DFT results

Crystal & Space group & System & Method & Remark & Result \\
\hline
MgHfAs2 & R-3m & (10-14) surface plane & DFT (r2SCAN) & - & E_vac − EF 4.45 eV \\
Hf4NbC4N & C2/m & - & DFT (r2SCAN) & - & G 205 GPa; tensile modulus 490 GPa \\
LiBTeO5 & P21/c & - & DFT (r2SCAN) & - & calculated lowest direct bandgap 3.07 eV \\
KLa3Eu2 & P-3m1 & - & r²SCAN+rVV10 & - & largest local moment 7.40 μ_B; net magnetization 0.00 T; absolute spin polarisation at the Fermi level 0.00 %; min(E_non-FM) − EFM -70 meV per magnetic atom \\
BaLaZr3Os2SnS & I4/mmm & - & DFT (r2SCAN) & - & formation energy from the elements -1.03 eV per atom \\
Ni2SiP5 & C2/m & (010) surface plane, spin-restricted & DFT (r2SCAN) & - & surface formation energy 0.92 J m⁻² \\
Cu2Ni3Mo2O10 & R-3m & - & r²SCAN+U & - & calculated lowest direct bandgap 1.83 eV \\
SrLa7Cr4Ru4O24 & P1 & - & DFT (r2SCAN) & - & bulk modulus B 186 GPa \\
Cs5Ge3 & C2 & (203) surface plane & DFT (r2SCAN) & perhaps lowered by a distortion & surface formation energy 0.10 J m⁻² \\
Hg2Nb9N8 & R3m & - & DFT (r2SCAN) & - & calculated band gap 0.00 eV \\
HfSn4O10 & Cmmm & - & DFT (r2SCAN) & - & bulk modulus B 211 GPa \\
rhombohedral perovskite LaGaO3 & - & - & r²SCAN, with faces that a learned potential relaxed and DFT didn't & - & 5 nm particle formation energy from slabs optimized with a machine learning potential rather than DFT -2.828 eV per atom \\
Zr3Ni6Al2 & R-3m & (0001) surface, no spin & DFT (r2SCAN) & - & surface formation energy 1.89 J m⁻² \\
KSmP2S6 & P21 & - & DFT (r2SCAN) & 4f moments left out & net spin moment 0.00 μ_B/atom \\
CdIn32Sn8S31 & P1 & - & HSEsol & - & formation energy from the elements -0.56 eV per atom \\
NaSr5Ca2MnMo7O32 & P2 & - & r²SCAN+rVV10 & - & G 35 GPa; tensile modulus 91 GPa \\
L11 NiCu & R-3m & (02-21) surface plane & DFT (r2SCAN) & - & surface formation energy 2.11 J m⁻² \\
SrRu2O8 & I-4 & - & hybrid DFT (HSE06) & - & calculated band gap 1.20 eV \\
ZnAlON & P21/c & - & DFT (r2SCAN) & - & V/N 11.5 A^3/atom \\
HgZrO3 & Pnma & - & DFT (r2SCAN) & - & net spin moment 0.00 μ_B/atom \\
NaAg3Ti2O6 & C2/m & - & hybrid DFT (HSE06) & - & formation energy from the elements -1.89 eV per atom \\
Hf4ReOs3 & Im-3m & - & DFT (r2SCAN) & - & G 122 GPa; tensile modulus 311 GPa \\
NaLiZnSiTe4 & I-4 & - & hybrid DFT (HSE06) & - & net spin moment 0.00 μ_B/atom \\
Cd3Ga2Te2O12 & I41/acd & (101) surface plane & DFT (r2SCAN) & may be polar & surface formation energy 1.09 J m⁻² \\